Computed values

- PdHfSi (Pnma), Si-site As (As_Si), 12.5% As-doped: DFT (PBEsol) unit-cell edge length a 6.519 Å, lattice parameter b 3.868 Å, cell length c 7.529 Å, average bond length at the dopant site (9 nearest neighbors) 2.676 Å, relative change in mean atomic volume 0.592 %